DFT results

[PW91] CrB-type ZrNi, (001) surface, 4.1 Å thick: work function = 3.40 eV
[DFT-PBEsol] hexagonal BaTl2 (P6_3/mmc), (10-10) surface, 9.1 Å thick: work function = 3.96 eV
[DFT-PBEsol] cubic VFe (Pm-3m), (110) surface, 8.0 Å thick: work function = 4.58 eV
[DFT-PBE] orthorhombic K2CuAs (Cmcm), (010) surface, 7.6 Å thick: work function = 1.75 eV
[DFT (r2SCAN)] tetragonal Co2ZrSi2 (I4/mmm), (100) surface, 5.6 Å thick: work function = 4.48 eV
[DFT (r2SCAN)] orthorhombic ordered NiGe0.5Si0.5 (Pmc2_1), (010) surface, 16.9 Å thick: work function = 4.38 eV
[DFT-PBE] FeSi-type CrSi, (001) surface, 6.9 Å thick (remark: doubtful): work function = 4.31 eV [experiment: CrSi (P213): work function 3.47 eV (298 K)]
[PBE+D4] L12 AuAg3, (111) surface, 4.8 Å thick: work function = 4.88 eV
[DFT (r2SCAN)] WMo (Cmmm), (010) surface, 9.0 Å film: work function = 4.81 eV
[DFT (r2SCAN)] W2MoSi6 (Fmmm), (100) surface, 4.6 Å film: work function = 4.57 eV
[DFT-PBEsol] ordered W0.5Mo0.5S1.25Se0.75, I_Se center (site 2 of 3) in a sheet, doped with 16.7% iodine (remark: doubtful: the cell may not be fully relaxed): work function = 3.66 eV
[DFT (r2SCAN)] orthorhombic ScCoSi (Pnma), (010) surface, 8.0 Å thick: work function = 4.12 eV